Computed values

Crystal; Case; Method; Remark; Result
chlorinated monoclinic HfO2(-111) surface with 2.3 terminal and 6.9 bridging Cl atoms per nm²; reaction Cl* + BuSH → SBu* + HCl (BuSH = butanethiol), 1.31 nm² slab cell, gas phase at 10 Pa; transition-state theory on rev-vdW-DF2//r²SCAN+rVV10; "this method missed its lab check on sticking probabilities; includes the strain of a crowded layer"; "E_a(from adsorbed state, 250 °C) in the Arrhenius rate law 1.62 eV; log k (base 10, k in s⁻¹) for the surface reaction from the adsorbed state at 250 °C -4.5; log10 of the reverse rate constant in s⁻¹ at 250 °C 1.0; log10 of the reactive sticking probability at 250 °C -17.9"
bare Ru(0001); "reaction Ru(tmm)(CO)3 → C7H5O3Ru* + H* (by C-H scission; Ru(tmm)(CO)3 = tricarbonyl(trimethylenemethane)ruthenium) at a full inhibitor layer of 1,3-dimethylimidazol-2-ylidene (bound by IMe → C5H7N2* + ½ H2; 3.8 per nm²), less one molecule per cell,, 1.57 nm² cell, gas at 10 Pa"; transition-state theory on optB88-vdW//r²SCAN+rVV10; "not checked against measurements; from a constrained structure, not a true saddle; the top may be a constrained point on the way into the layer; with estimated vibrations"; "E_a(from adsorbed state, 250 °C) in the Arrhenius rate law 1.08 eV; log k (base 10, k in s⁻¹) for the surface reaction from the adsorbed state at 250 °C 2.1; log10 of the reverse rate constant in s⁻¹ at 250 °C 3.6; log10 of the reactive sticking probability at 250 °C -7.2"
amorphous SiO2 with 4.1 OH per nm²; reaction OH* + nPrCOOH → C4H7O2* + H2O (nPrCOOH = butanoic acid), 1.45 nm² cell, gas at 10 Pa; transition-state theory on r²SCAN+rVV10; "this method missed its lab check on sticking probabilities; one patch of a glass that a learned potential made; the slab has a lower form"; "E_a(from adsorbed state, 250 °C) in the Arrhenius rate law 1.03 eV; log10 of the pre-exponential factor for the reaction from the adsorbed state in s⁻¹ at 250 °C 12.6; log k (base 10, k in s⁻¹) for the surface reaction from the adsorbed state at 250 °C 2.7; log10 of the reverse rate constant in s⁻¹ at 250 °C 7.6; log10 of the reactive sticking probability at 250 °C -4.0"
hydroxylated monoclinic ZrO2(-111), with 4.5 bridging OH per nm²; reaction O-H* + Ru(dmpd)2 → O-Ru(dmpd)* + Hdmpd (Ru(dmpd)2 = bis(2,4-dimethylpentadienyl)ruthenium), 1.33 nm² cell, gas at 10 Pa; transition-state theory on ωB97M-V//r²SCAN+rVV10; r2SCAN+rVV10 missed its lab check on sticking probabilities; "E_a(from adsorbed state, 250 °C) in the Arrhenius rate law 1.51 eV; log k (base 10, k in s⁻¹) for the surface reaction from the adsorbed state at 250 °C -2.3; log10 of the reverse rate constant in s⁻¹ at 250 °C 5.4; log10 of the reactive sticking probability at 250 °C -9.2"
amorphous TiO2 with 4.1 OH/nm²; reaction OH* + EtOH → OEt* + H2O (EtOH = ethanol), 1.46 nm² slab cell, gas phase at 10 Pa; transition-state theory on rev-vdW-DF2//r²SCAN+rVV10; "this method missed its lab check on sticking probabilities; a lower path may exist; one patch of a glass that a learned potential made; the saddle may be that of another motion"; "E_a(from adsorbed state, 250 °C) in the Arrhenius rate law 0.49 eV; log k (base 10, k in s⁻¹) for the surface reaction from the adsorbed state at 250 °C 9.3; log10 of the reverse rate constant in s⁻¹ at 250 °C 12.6; log10 of the reactive sticking probability at 250 °C -0.7"
bare (110) face of tungsten; "reaction [C2H3O2]* + MoCl5 → Cl* + [C2H3O2]MoCl4* at a full inhibitor layer of acetic acid (bound by AcOH → C2H3O2* + ½ H2; 7.4 per nm²), 1.48 nm² slab cell, gas phase at 10 Pa"; transition-state theory on rev-vdW-DF2//r²SCAN+rVV10; "not checked against measurements; each molecule is taken to wait as the bound ion; the adsorbed precursor is ionized, so this holds only at about one per cell; with estimated vibrations"; "E_a(from adsorbed state, 400 °C) in the Arrhenius rate law 2.98 eV; log k (base 10, k in s⁻¹) for the surface reaction from the adsorbed state at 400 °C -10.9; base-10 logarithm of the per-site forward rate in s⁻¹ at 400 °C, assuming no reverse reaction -13.9"
amorphous Si3N4 with 4.3 NH2 and 4.3 NH per nm²; "reaction N-H* + MoO2Cl2 → N-MoO2Cl* + HCl at a full inhibitor layer of trichloro(propyl)silane (bound by Si(nPr)Cl3 + H* → SiC3H7Cl2* + HCl; 2.6 per nm²), 1.16 nm² cell, gas at 10 Pa"; transition-state theory on r²SCAN+rVV10; "not checked against measurements; from a constrained structure, not a true saddle; its edge-sharing tetrahedra may be unusually reactive; one patch of a glass that a learned potential made; the products lie above the transition state; the slab has a lower form; with estimated vibrations"; "E_a(from adsorbed state, 400 °C) in the Arrhenius rate law 0.93 eV; log10 of the pre-exponential factor for the reaction from the adsorbed state in s⁻¹ at 400 °C 12.4; log k (base 10, k in s⁻¹) for the surface reaction from the adsorbed state at 400 °C 5.4; log10 of the reactive sticking probability at 400 °C -8.0"
amorphous InGaZnO4 with 6.9 OH/nm²; "reaction O-H* + Ru(tmm)(CO)3 → O-Ru(CO)3(tmm·H)* (Ru(tmm)(CO)3 = tricarbonyl(trimethylenemethane)ruthenium) at a full inhibitor layer of (dimethylamino)trimethylsilane (bound by SiMe3(NMe2) + H* → SiC3H9* + C2H7N; 3.4 per nm²), 1.16 nm² slab cell, gas phase at 10 Pa"; transition-state theory on r²SCAN+rVV10; "not checked against measurements; a surface atom is drawn up, over an unknown barrier; from a constrained structure, not a true saddle; one patch of a glass that a learned potential made; the slab has a lower form; with estimated vibrations"; "E_a(from adsorbed state, 250 °C) in the Arrhenius rate law 3.30 eV; log10 of the pre-exponential factor for the reaction from the adsorbed state in s⁻¹ at 250 °C 12.9; log k (base 10, k in s⁻¹) for the surface reaction from the adsorbed state at 250 °C -18.9; log10 of the reactive sticking probability at 250 °C -33.6"
amorphous Al2O3 with 7.2 OH/nm²; reaction Mo(cht)(CO)3 → Mo(cht)(CO)2* + CO (Mo(cht)(CO)3 = tricarbonyl(cycloheptatriene)molybdenum), 1.11 nm² slab cell, gas phase at 10 Pa; transition-state theory on r²SCAN+rVV10; "this method missed its lab check on sticking probabilities; one patch of a glass that a learned potential made; the slab has a lower form"; "E_a(from adsorbed state, 250 °C) in the Arrhenius rate law 1.35 eV; log10 of the pre-exponential factor for the reaction from the adsorbed state in s⁻¹ at 250 °C 12.8; log k (base 10, k in s⁻¹) for the surface reaction from the adsorbed state at 250 °C -0.2; log10 of the reverse rate constant in s⁻¹ at 250 °C 6.8; log10 of the reactive sticking probability at 250 °C -8.9"
bare TiN(100); "reaction MoCl5 → MoCl4* + Cl* at a full inhibitor layer of acetylacetone (enol) (bound by Hacac → C5H7O2* + ½ H2; 3.4 per nm²), less one molecule per cell,, 1.78 nm² cell, gas at 10 Pa"; transition-state theory on optB88-vdW//r²SCAN+rVV10; "not checked against measurements; an unconfirmed saddle; with estimated vibrations"; "E_a(from adsorbed state, 400 °C) in the Arrhenius rate law 0.39 eV; log k (base 10, k in s⁻¹) for the surface reaction from the adsorbed state at 400 °C 10.3; log10 of the reverse rate constant in s⁻¹ at 400 °C -3.2; log10 of the reactive sticking probability at 400 °C 0.0"
bare Cu(111); "reaction [C4H10N]* + HfCp(NMe2)3 → NMe2* + [C4H10N]Hf(C5H5)(NMe2)2 (HfCp(NMe2)3 = (cyclopentadienyl)tris(dimethylamido)hafnium) at a full inhibitor layer of butylamine (bound by BuNH2 → C4H10N* + ½ H2; 6.1 per nm²), 1.48 nm² cell, gas at 10 Pa"; transition-state theory on rev-vdW-DF2//r²SCAN+rVV10; "not checked against measurements; a surface atom is drawn up, over an unknown barrier; an inhibitor lifts off the surface, over an unknown barrier; from a constrained structure, not a true saddle; with estimated vibrations"; "E_a(from adsorbed state, 250 °C) in the Arrhenius rate law 2.71 eV; log k (base 10, k in s⁻¹) for the surface reaction from the adsorbed state at 250 °C -13.3; log10 of the reactive sticking probability at 250 °C -29.5"
native oxide of molybdenum, modeled as amorphous MoO3 with 4.1 OH per nm²; reaction O-H* + Ru(chd)(CO)3 → O-Ru(CO)3(chd·H)* (Ru(chd)(CO)3 = tricarbonyl(1,3-cyclohexadiene)ruthenium), 1.46 nm² slab cell, gas phase at 10 Pa; transition-state theory on HSE06-D3(BJ)//r²SCAN+rVV10; "r2SCAN+rVV10 missed its lab check on sticking probabilities; an electron probably moves on adsorption; one patch of a glass that a learned potential made; with estimated vibrations"; "E_a(from adsorbed state, 250 °C) in the Arrhenius rate law 0.64 eV; log k (base 10, k in s⁻¹) for the surface reaction from the adsorbed state at 250 °C 6.4; base-10 logarithm of the per-site forward rate in s⁻¹ at 250 °C, assuming no reverse reaction -0.1"
(0001) surface of wurtzite CoO bearing 5.7 bridging OH groups per square nanometre, representing cobalt native oxide; "reaction Ru(EtCp)2 → C14H17Ru* + H* (by C-H scission; Ru(EtCp)2 = bis(ethylcyclopentadienyl)ruthenium) at a full inhibitor layer of aniline (bound by aniline + OH* → C6H6N* + H2O; 3.6 per nm²), 1.40 nm² slab cell, gas phase at 10 Pa"; transition-state theory on HSE06-D3(BJ)//r²SCAN+rVV10; "not checked against measurements; an unconfirmed saddle; with estimated vibrations"; "E_a(from adsorbed state, 250 °C) in the Arrhenius rate law 1.72 eV; log k (base 10, k in s⁻¹) for the surface reaction from the adsorbed state at 250 °C -3.4; base-10 logarithm of the per-site forward rate in s⁻¹ at 250 °C, assuming no reverse reaction -10.3"
amorphous Ta2O5 with 4.7 OH/nm²; "reaction O-H* + HfCl4 → O-HfCl3* + HCl at a full inhibitor layer of ethanol (bound by EtOH + OH* → C2H5O* + H2O; 4.7 per nm²), less one molecule per cell,, 1.27 nm² slab cell, gas phase at 10 Pa"; transition-state theory on ωB97M-V//r²SCAN+rVV10; "not checked against measurements; one patch of a glass that a learned potential made; the slab has a lower form; with estimated vibrations"; "E_a(from adsorbed state, 250 °C) in the Arrhenius rate law 0.37 eV; log k (base 10, k in s⁻¹) for the surface reaction from the adsorbed state at 250 °C 9.6; log10 of the reverse rate constant in s⁻¹ at 250 °C 7.9; log10 of the reactive sticking probability at 250 °C 0.0"
AlN(0001), with NH2 on three in four of the top Al atoms and NH3 on the rest; reaction N-H* + MoOCl4 → N-MoOCl3* + HCl, 1.00 nm² cell, gas at 10 Pa; transition-state theory on optB88-vdW//r²SCAN+rVV10; "r2SCAN+rVV10 missed its lab check on sticking probabilities; an electron probably moves on adsorption; other bonds change too; the adsorbed molecule is an ion; the polar slab has an unscreened field"; "E_a(from adsorbed state, 250 °C) in the Arrhenius rate law 0.75 eV; log k (base 10, k in s⁻¹) for the surface reaction from the adsorbed state at 250 °C 4.3"
bare (0001) face of cobalt; "reaction Mo(NMe2)4 → C8H23MoN4* + H* (by C-H scission; Mo(NMe2)4 = tetrakis(dimethylamido)molybdenum), 0.84 nm² slab cell, gas phase at 10 Pa"; transition-state theory on r²SCAN+rVV10; "this method missed its lab check on sticking probabilities; crowded by its periodic images; with estimated vibrations"; "E_a(from adsorbed state, 250 °C) in the Arrhenius rate law 0.63 eV; log10 of the pre-exponential factor for the reaction from the adsorbed state in s⁻¹ at 250 °C 13.6; log k (base 10, k in s⁻¹) for the surface reaction from the adsorbed state at 250 °C 7.5; log10 of the reverse rate constant in s⁻¹ at 250 °C 2.5; log10 of the reactive sticking probability at 250 °C 0.0"